Task: estimate the PBEsol result for Hf2O12Sr4TiZr (space group P4/m) (remark: doubtful: the cell and its end members may not have kept one structure).
Answer: energy of mixing from Sr2HfTiO6 and Sr2HfZrO6 in the P4/mbm structure 5.190 meV/atom